DFT results

Compound; Symmetry; Case; Theory; Calculated gap between filled and empty levels [eV]
Y8CGe3Te4; R-3m, rhombohedral; -; PBEsol; 0.000
Ba2GeTe2F2; P-4m2, tetragonal; neutral vacancy on the barium sublattice (VBa), 28-atom simulation cell; rev-vdW-DF2; 0.000